Crystal  Case  Functional  Remark  Result
elementary step RuF5* + Si* → RuF4* + SiF* on Ru(0001)  -  harmonic transition-state theory on r2SCAN+rVV10//rev-vdW-DF2  the same calculation in rev-vdW-DF2 missed its lab check on barriers  log₁₀(k_1/s⁻¹), forward step, per site with θ = 1 for each adsorbed reactant, T = 200 °C 6.1; log₁₀(k_1/s⁻¹), forward step, per site with θ = 1 for each adsorbed reactant, T = 300 °C 7.3; log₁₀(k_1/s⁻¹), forward step, per site with θ = 1 for each adsorbed reactant, T = 400 °C 8.2; log10 of the reverse rate constant in s⁻¹ at 300 °C, per site at unit coverages -7.7
HCOOH* → CHOH* + O* on Cp-precovered Mo(110) (2.3 Cp/nm²)  1.75 nm² cell  harmonic transition-state theory on optB88-vdW//rev-vdW-DF2  the same calculation in rev-vdW-DF2 missed its lab check on clean surfaces' barriers; the barrier may be too high, as the path starts above the reactants' lowest state  decadic logarithm of the forward rate coefficient in s⁻¹ at 200 °C 8.6; decadic logarithm of the forward rate coefficient in s⁻¹ at 300 °C 9.4; decadic logarithm of the forward rate coefficient in s⁻¹ at 400 °C 9.9; log10 of the reverse rate constant in s⁻¹ at 300 °C, per site at unit coverages -2.4
the reaction IrO(EtCp)* → Ir(EtCp)* + O* on Ir(111)  -  harmonic transition-state theory on optB88-vdW//rev-vdW-DF2  the same calculation in rev-vdW-DF2 missed its lab check on barriers  decadic logarithm of the forward rate coefficient in s⁻¹ at 200 °C 9.6; decadic logarithm of the forward rate coefficient in s⁻¹ at 300 °C 10.4; decadic logarithm of the forward rate coefficient in s⁻¹ at 400 °C 10.9; log10 of the reverse rate constant in s⁻¹ at 300 °C, per site at unit coverages 6.3
cyclo[CH(O)CH2CH2CHCHCH2CH2CH](ads) + O(ads) → cyclo[CCH2CH2CH(O)CHCH2CH2CH](ads) + OH(ads) on Rh(211)  -  harmonic transition-state theory on r2SCAN+rVV10//rev-vdW-DF2  the same calculation in rev-vdW-DF2 missed its lab check on barriers; the slab's lower magnetic state isn't used  log₁₀(k_1/s⁻¹), forward step, per site with θ = 1 for each adsorbed reactant, T = 200 °C -0.3; log₁₀(k_1/s⁻¹), forward step, per site with θ = 1 for each adsorbed reactant, T = 300 °C 2.1; log₁₀(k_1/s⁻¹), forward step, per site with θ = 1 for each adsorbed reactant, T = 400 °C 3.7; log10 of the reverse rate constant in s⁻¹ at 300 °C, per site at unit coverages -1.0